Simulation summary

InHgCsI4 in P21/m; r2SCAN+rVV10; mean Bader charge on cesium atoms: 0.83 e; mean Bader charge on mercury atoms: -0.03 e; mean Bader charge on indium atoms: 1.13 e; mean Bader charge on iodine atoms: -0.48 e
CoHf2Ge in Amm2; r2SCAN; mean Bader charge on hafnium atoms: 1.48 e; mean Bader charge on cobalt atoms: -1.33 e; mean Bader charge on germanium atoms: -1.63 e
AgPd6Ca5 in Immm; r2SCAN; mean Bader charge on calcium atoms: 1.33 e; mean Bader charge on palladium atoms: -1.08 e; mean Bader charge on silver atoms: -0.19 e
C7H13NO8 in P21; r2SCAN+rVV10; mean Bader charge on carbon atoms: 0.93 e; mean Bader charge on hydrogen atoms: 0.35 e; mean Bader charge on oxygen atoms: -1.24 e; mean Bader charge on nitrogen atoms: -1.17 e
MnMgCs2Br6 in R-3m; r2SCAN+U+rVV10; mean Bader charge on cesium atoms: 0.86 e; mean Bader charge on magnesium atoms: 1.72 e; mean Bader charge on manganese atoms: 1.36 e; mean Bader charge on bromine atoms: -0.80 e
U2AcCs3Te6 in C2/m; r2SCAN+rVV10; mean Bader charge on cesium atoms: 0.76 e; mean Bader charge on actinium atoms: 1.91 e; mean Bader charge on uranium atoms: 1.73 e; mean Bader charge on tellurium atoms: -1.28 e
In4Rh5Nb in P4/mmm; r2SCAN; mean Bader charge on niobium atoms: 1.25 e; mean Bader charge on rhodium atoms: -0.78 e; mean Bader charge on indium atoms: 0.66 e
C6H26As2Mn3N8S6 in P-1; r2SCAN+rVV10; mean Bader charge on manganese atoms: 1.36 e; mean Bader charge on carbon atoms: 0.33 e; mean Bader charge on arsenic atoms: 0.77 e; mean Bader charge on nitrogen atoms: -0.99 e; mean Bader charge on hydrogen atoms: 0.23 e; mean Bader charge on sulfur atoms: -0.94 e